With r2SCAN+rVV10, we obtain for Pb2GeCl6 in P21/c a magnetic moment of 0.0 μB/atom.